Relaxed structures from a DFT study of the aqueous equilibrium [Ce(C2H5NO2)(OH)(H2O)5]³⁺ ⇌ [CeO(C2H5NO2)(H2O)5]²⁺ + H⁺; ligand, in any protonation state: glycinate

They can include metastable forms and fragments. Learned potentials proposed many of the starting structures.

A dissolved species (2 C, 1 Ce, 15 H, 1 N and 8 O atoms, charge +2, singlet), relaxed in B3LYP-D4 in a continuum of water:
27
pbc="F F F"
Ce -0.464 1.228 -0.531
N 2.183 -2.003 2.124
C 0.833 -2.033 2.746
C -0.143 -1.103 2.033
O -1.302 -1.036 2.492
O 0.299 -0.474 1.024
H 2.601 -1.063 2.165
H 2.823 -2.649 2.606
H 0.457 -3.064 2.704
H 0.93 -1.737 3.799
O -2.571 0.517 0.721
O -2.55 1.874 -1.897
O -0.296 2.685 0.57
O -0.558 -0.851 -2.069
O 2.068 0.936 -0.844
O 0.302 2.715 -2.481
H 2.15 -2.276 1.132
H -3.181 -0.025 0.196
H -2.229 -0.082 1.444
H -2.433 1.995 -2.853
H -3.342 1.322 -1.798
H -0.683 -0.652 -3.012
H 0.236 -1.41 -2.028
H 2.414 1.177 -1.718
H 2.402 0.042 -0.668
H -0.093 3.602 -2.483
H 0.148 2.365 -3.373

A dissolved species (2 C, 1 Ce, 13 H, 1 N and 7 O atoms, charge +2, singlet), relaxed in B3LYP-D4 in a continuum of water:
24
pbc="F F F"
Ce -0.027 1.289 0.607
N 0.701 -2.129 -3.211
C -0.576 -1.52 -2.761
C -0.362 -0.561 -1.606
O -1.377 0 -1.108
O 0.804 -0.345 -1.173
H 1.153 -2.668 -2.459
H 0.542 -2.771 -4
H -1.024 -0.981 -3.607
H -1.26 -2.322 -2.454
O -0.295 -0.896 1.964
O 2.408 0.914 1.244
O 0.086 2.386 2.894
O 0.213 2.85 -0.32
O -2.465 1.549 1.286
H 1.376 -1.416 -3.521
H -1.043 -0.884 2.584
H 0.48 -1.128 2.501
H 2.781 0.053 0.991
H 2.629 1.026 2.183
H 0.671 3.154 3
H 0.268 1.812 3.656
H -2.631 1.787 2.213
H -3.053 0.799 1.099

A dissolved species (2 C, 1 Ce, 11 H, 1 N and 6 O atoms, charge +2, singlet), relaxed in B3LYP-D4 in a continuum of water:
21
pbc="F F F"
Ce -0.679 -0.099 1.417
N 2.714 -0.69 -2.41
C 2.309 0.578 -1.754
C 1.296 0.341 -0.652
O 0.876 1.337 -0.004
O 0.891 -0.833 -0.411
H 3.137 -1.349 -1.74
H 1.912 -1.17 -2.842
H 3.204 1.059 -1.336
H 1.876 1.243 -2.514
O 0.416 -0.254 2.862
O -1.646 2.09 2.099
O -2.123 -1.996 2.209
O -2.491 0.183 -0.39
H 3.407 -0.514 -3.151
H -2.494 2.383 1.727
H -1.656 2.35 3.035
H -3.052 -2.047 1.93
H -2.112 -2.238 3.15
H -3.402 0.042 -0.08
H -2.382 -0.416 -1.147

A dissolved species (2 C, 1 Ce, 15 H, 1 N and 8 O atoms, charge +2, singlet), relaxed in B3LYP-D4 in a continuum of water:
27
pbc="F F F"
Ce -0.436 -1.345 0.416
N 0 1.979 -1.392
C 1.102 1.607 -2.311
C 1.516 0.138 -2.195
O 2.494 -0.226 -2.863
O 0.82 -0.617 -1.438
H 0.271 1.844 -0.397
H -0.84 1.385 -1.532
H 0.776 1.801 -3.343
H 1.968 2.246 -2.096
O 0.592 0.963 1.263
O -0.201 -2.012 2.874
O -1.101 -2.983 -0.068
O -2.044 -0.119 -1.261
O 1.966 -2.103 0.85
O -2.387 -0.249 1.675
H -0.272 2.961 -1.523
H 0.184 1.34 2.06
H 1.542 0.909 1.458
H 0.114 -1.318 3.476
H -0.996 -2.377 3.295
H -2.118 -0.588 -2.109
H -2.958 0.025 -0.967
H 2.268 -2.116 1.772
H 2.648 -1.621 0.354
H -2.654 0.633 1.368
H -2.251 -0.158 2.632

A dissolved species (2 C, 1 Ce, 15 H, 1 N and 8 O atoms, charge +2, singlet), relaxed in B3LYP-D4 in a continuum of water:
27
pbc="F F F"
Ce 0.974 0.887 -0.801
N -2.082 -2.63 1.439
C -0.758 -2.158 1.915
C -0.164 -1.126 0.978
O 0.963 -0.639 1.262
O -0.802 -0.769 -0.052
H -2.019 -3.078 0.514
H -2.481 -3.32 2.091
H -0.88 -1.72 2.915
H -0.083 -3.021 1.99
O -1.345 1.706 -1.647
O 2.661 1.905 0.83
O -0.271 2.27 0.965
O 0.36 -0.375 -2.919
O 2.71 -0.236 -1.222
O 1.484 2.558 -1.972
H -2.756 -1.855 1.356
H -1.352 1.982 -2.578
H -2.022 1.014 -1.579
H 2.312 2.635 1.368
H 3.009 1.261 1.468
H -0.21 1.929 1.872
H -1.221 2.354 0.78
H -0.586 -0.554 -3.045
H 0.805 -1.233 -3.015
H 2.872 -1.093 -0.793
H 0.881 3.305 -2.122

A dissolved species (2 C, 1 Ce, 17 H, 1 N and 9 O atoms, charge +2, singlet), relaxed in B3LYP-D4 in a continuum of water:
30
pbc="F F F"
Ce -0.235 0.779 0.161
N 1.374 -2.442 -1.199
C 0.44 -2.485 -2.35
C -0.854 -1.712 -2.094
O -1.708 -1.709 -2.987
O -0.97 -1.124 -0.96
H 2.236 -2.959 -1.411
H 0.959 -2.86 -0.356
H 0.199 -3.532 -2.578
H 0.947 -2.049 -3.222
O 0.371 1.47 2.569
O -0.883 1.654 -1.642
O 0.534 -1.279 1.602
O -2.267 -0.155 1.388
O -1.728 2.722 0.972
O 1.744 0.208 -0.5
O 1.113 2.981 0.059
H -2.405 0.174 2.291
H 1.46 -1.214 1.888
H 0.601 2.407 2.674
H 2.169 0.728 -1.201
H 1.939 2.954 0.568
H -1.503 1.201 -2.237
H -2.104 2.619 1.861
H 1.627 -1.447 -0.951
H 0.602 3.716 0.437
H 0.022 -1.376 2.421
H 1.11 0.975 2.957
H -2.304 -1.123 1.452
H -2.487 2.875 0.387

A dissolved species (2 C, 1 Ce, 13 H, 1 N and 7 O atoms, charge +2, singlet), relaxed in B3LYP-D4 in a continuum of water:
24
pbc="F F F"
Ce -0.048 0.495 1.049
N -0.361 -1.362 -2.331
C 0.543 -2.45 -1.883
C 0.646 -2.57 -0.363
O 0.035 -1.686 0.348
O 1.309 -3.503 0.094
H -0.371 -1.301 -3.357
H -1.329 -1.522 -2.024
H 1.546 -2.246 -2.283
H 0.191 -3.402 -2.3
O 2.196 0.996 1.914
O -0.692 -0.12 2.94
O -2.413 0.8 0.378
O -0.297 2.962 1.352
O 0.553 0.884 -0.964
H 2.31 1.216 2.854
H 2.794 1.583 1.422
H -0.885 0.569 3.602
H -3.082 1.013 1.048
H -2.621 1.348 -0.397
H 0.507 3.506 1.305
H -0.962 3.421 0.813
H 0.486 1.805 -1.274
H -0.054 -0.433 -1.946

A dissolved species (2 C, 1 Ce, 15 H, 1 N and 8 O atoms, charge +2, singlet), relaxed in B3LYP-D4 in a continuum of water:
27
pbc="F F F"
Ce 0.359 0.193 0.318
N -1.051 -1.843 -0.426
C -1.695 -1.683 -1.734
C -1.759 -0.218 -2.143
O -1.03 0.59 -1.433
O -2.441 0.147 -3.101
H -0.463 -2.677 -0.406
H -1.75 -1.958 0.311
H -1.103 -2.199 -2.505
H -2.709 -2.108 -1.761
O 1.29 -1.414 1.232
O 1.549 -0.811 -1.632
O 1.01 1.331 2.523
O 2.358 1.616 -0.144
O -0.56 2.575 0.469
O -1.617 0.027 1.823
H 1.474 -2.342 1.015
H 2.467 -1.091 -1.482
H 1.563 -0.271 -2.439
H 0.592 0.917 3.296
H 1.965 1.288 2.695
H 3.188 1.145 -0.326
H 2.577 2.301 0.509
H -0.008 3.209 0.954
H -0.762 2.99 -0.385
H -1.894 0.876 2.206
H -1.551 -0.592 2.569

A dissolved species with 12 outer waters (2 C, 1 Ce, 39 H, 1 N and 20 O atoms, charge +2, singlet), relaxed in B3LYP-D4 in a continuum of water:
63
pbc="F F F"
Ce 0.309 2.656 1.558
N 1.961 -1.22 2.361
C 1.082 -1.167 3.55
C 0.706 0.256 3.944
O -0.106 0.403 4.877
O 1.219 1.204 3.263
H 2.881 -0.805 2.55
H 2.098 -2.221 2.075
H 0.161 -1.721 3.319
H 1.583 -1.67 4.389
O -1.677 1.964 3.097
O -1.803 2.262 0.215
O 0.348 4.319 2.337
O 0.719 0.41 0.233
O 2.849 2.443 1.082
O 0.791 3.56 -0.764
H 1.544 -0.7 1.565
H -2.133 1.216 2.661
H -1.298 1.579 3.915
H -1.677 2.235 -0.745
H -2.08 1.345 0.48
H -0.122 0.208 -0.208
H 1.326 0.703 -0.477
H 3.009 1.946 0.251
H 3.267 1.919 1.784
H 0.078 3.628 -1.446
H 1.474 3.009 -1.181
O -1.111 -0.818 -2.476
H -1.705 -0.53 -1.766
H -0.597 -0.015 -2.75
O 3.284 -1.258 -2.405
H 2.476 -1.724 -2.092
H 4.026 -1.749 -2.021
O 0.889 -2.215 -1.263
H 0.16 -1.75 -1.755
H 1.122 -1.578 -0.568
O 1.971 -3.97 1.813
H 1.084 -4.024 1.392
H 2.586 -4.32 1.15
O -0.553 -3.659 0.574
H -0.071 -3.165 -0.136
H -0.856 -2.969 1.186
O -3.984 -1.411 -0.512
H -3.63 -2.32 -0.685
H -3.986 -0.968 -1.374
O -2.982 -3.942 -0.788
H -2.78 -4.212 -1.697
H -2.109 -3.925 -0.328
O -0.978 3.568 -2.848
H -1.044 4.328 -3.446
H -1.86 3.12 -2.86
O 2.798 1.245 -1.514
H 3.36 1.872 -1.994
H 3.088 0.34 -1.815
O -2.391 -0.146 1.259
H -1.603 -0.702 1.355
H -2.986 -0.636 0.629
O -3.244 2.034 -2.804
H -2.931 1.12 -2.905
H -3.712 2.038 -1.954
O 0.473 1.222 -3.322
H 1.252 1.263 -2.734
H 0.036 2.096 -3.229

A dissolved species with 12 outer waters (2 C, 1 Ce, 39 H, 1 N and 20 O atoms, charge +2, singlet), relaxed in B3LYP-D4 in a continuum of water:
63
pbc="F F F"
Ce -1.56 0.847 0.053
N 0.66 -2.806 2.326
C -0.709 -2.875 2.876
C -1.618 -1.8 2.294
O -2.824 -1.813 2.619
O -1.077 -0.961 1.51
H 1.101 -1.883 2.527
H 1.255 -3.557 2.735
H -1.135 -3.865 2.66
H -0.665 -2.754 3.968
O -3.804 -0.176 0.699
O -3.291 1.249 -1.788
O -1.773 2.125 1.405
O -1.113 -1.102 -1.533
O 0.945 0.897 0.29
O -0.557 2.699 -1.527
H 0.655 -2.919 1.289
H -4.037 -0.77 -0.047
H -3.594 -0.775 1.462
H -2.891 1.571 -2.628
H -3.677 0.371 -1.994
H -0.738 -0.768 -2.388
H -0.472 -1.776 -1.183
H 1.401 0.641 -0.556
H 1.33 0.382 1.041
H -0.556 3.492 -0.929
H 0.381 2.511 -1.696
O -0.528 4.512 0.502
H 0.417 4.294 0.662
H -1.013 3.797 0.971
O 2.036 3.417 0.56
H 2.676 3.451 1.287
H 1.664 2.501 0.571
O -0.077 0.023 -3.78
H 0.036 -0.478 -4.601
H -0.668 0.784 -3.997
O 2.082 0.511 -2.114
H 2.438 1.428 -2.215
H 1.364 0.4 -2.779
O -1.757 2.181 -3.882
H -1.935 2.839 -4.571
H -1.289 2.649 -3.15
O 2.883 3.129 -2.074
H 2.7 3.326 -1.126
H 3.823 3.328 -2.202
O 2.168 -4.933 3.497
H 2.485 -5.578 2.845
H 2.967 -4.657 3.972
O 3.065 -1.855 -1.17
H 2.816 -0.966 -1.523
H 3.591 -1.674 -0.376
O 1.712 -0.183 2.664
H 1.074 0.439 3.104
H 2.586 0.029 3.024
O 0.656 -2.905 -0.543
H 0.594 -3.781 -0.952
H 1.562 -2.565 -0.776
O -3.846 -1.467 -1.756
H -2.87 -1.593 -1.78
H -4.238 -2.178 -2.283
O -0.192 1.499 3.638
H 0.137 2.334 4.003
H -0.749 1.758 2.865

A dissolved species with 12 outer waters (2 C, 1 Ce, 37 H, 1 N and 19 O atoms, charge +2, singlet), relaxed in B3LYP-D4 in a continuum of water:
60
pbc="F F F"
Ce -1.048 2.332 -0.342
N -0.73 -1.714 -2.383
C -1.889 -0.959 -2.922
C -1.808 0.486 -2.446
O -2.788 1.004 -1.845
O -0.708 1.106 -2.56
H -0.614 -1.503 -1.377
H -0.874 -2.746 -2.462
H -1.859 -0.999 -4.02
H -2.814 -1.423 -2.563
O -0.993 -0.271 0.198
O 1.353 2.617 -1.101
O 0.038 2.298 1.91
O -1.384 4.102 -0.663
O -3.125 2.133 1.054
H 0.158 -1.439 -2.86
H -1.925 -0.51 0.416
H -0.462 -0.498 0.975
H 1.563 2.172 -1.936
H 2.182 2.592 -0.564
H 0.798 2.933 2.037
H 0.357 1.424 2.245
H -2.932 2.362 1.998
H -3.466 1.213 1.039
O 3.561 2.297 0.478
H 4.456 2.35 0.108
H 3.339 1.342 0.543
O 3.731 -0.463 -1.991
H 4.315 0.302 -2.107
H 3.387 -0.379 -1.08
O -0.819 -3.517 0.635
H -1.456 -2.825 0.398
H 0.05 -3.202 0.271
O 1.07 -0.083 2.851
H 1.642 0.041 3.623
H 0.548 -0.913 3.022
O 2.2 -0.144 0.39
H 1.869 -0.167 1.325
H 1.523 0.363 -0.089
O 2.135 3.938 2.148
H 2.496 3.994 3.046
H 2.787 3.407 1.636
O -2.17 2.919 3.474
H -2.247 2.314 4.227
H -1.293 2.723 3.07
O -0.338 -2.367 3.172
H -1.204 -2.243 3.589
H -0.529 -2.817 2.316
O 1.633 -2.797 -0.271
H 1.85 -1.854 -0.084
H 1.778 -2.906 -1.223
O -1.12 -4.513 -2.069
H -1.119 -4.401 -1.095
H -1.996 -4.87 -2.281
O 1.464 -0.398 -3.605
H 0.899 0.343 -3.309
H 2.266 -0.373 -3.032
O -3.692 -0.477 0.319
H -4.35 -1.187 0.371
H -3.698 -0.148 -0.604

A dissolved species with 12 outer waters (2 C, 1 Ce, 37 H, 1 N and 19 O atoms, charge +2, singlet), relaxed in B3LYP-D4 in a continuum of water:
60
pbc="F F F"
Ce -0.342 1.779 -0.327
N 1.097 -1.976 -3.483
C -0.137 -1.17 -3.611
C -0.142 0.027 -2.681
O -1.244 0.602 -2.455
O 0.919 0.412 -2.116
H 1.296 -2.182 -2.472
H 0.981 -2.873 -3.969
H -0.242 -0.822 -4.649
H -1.003 -1.802 -3.372
O -0.584 -0.666 0.43
O 2.02 1.706 0.415
O -0.5 2.919 1.938
O -0.251 3.404 -1.175
O -2.852 1.89 0.151
H 1.938 -1.511 -3.907
H -1.508 -1.022 0.469
H -0.199 -0.798 1.332
H 2.387 0.824 0.669
H 2.218 2.338 1.149
H -1.275 3.534 1.893
H -0.696 2.253 2.647
H -3.056 1.436 1.009
H -3.318 1.349 -0.534
O -2.703 4.418 1.339
H -3.406 4.541 1.995
H -2.986 3.647 0.802
O 1.395 -2.308 -0.709
H 1.3 -3.231 -0.373
H 0.603 -1.819 -0.39
O 3.407 -0.812 -4.608
H 3.699 -0.4 -3.757
H 4.075 -1.483 -4.813
O -3.817 0.018 -1.635
H -2.945 0.062 -2.081
H -3.691 -0.647 -0.924
O 3.689 0.378 -2.177
H 2.71 0.359 -2.098
H 4.005 -0.17 -1.443
O 0.772 -0.977 2.793
H 0.738 -1.855 3.201
H 1.639 -0.928 2.321
O 1.244 -4.905 0.183
H 0.366 -5.308 0.09
H 1.45 -4.992 1.128
O 2.86 -0.812 1.045
H 2.479 -1.421 0.361
H 3.79 -1.06 1.154
O -0.937 0.929 3.716
H -0.846 1.088 4.668
H -0.262 0.247 3.48
O -3.33 0.527 2.469
H -2.518 0.635 3.024
H -4.081 0.771 3.031
O 2.126 3.649 2.327
H 2.413 3.412 3.222
H 1.148 3.533 2.329
O -3.165 -1.481 0.639
H -3.359 -0.88 1.399
H -3.37 -2.379 0.939
